We ran HISS on Ga4AlAs5 [I-4] and found that its volume per atom is 22.5 Å^3/atom.
We ran r2SCAN+SOC on SrCaPt2Ga2 [P-3m1] and found that its volume per atom is 22.3 Å^3/atom.